Simulation summary

Compound	Space group	Method	Magnetic moment [μB/atom]
TeO3	P41212	r²SCAN	0.00
Fe2W2O9 (iron tungsten oxide)	Cmc2_1	r²SCAN+U	0.00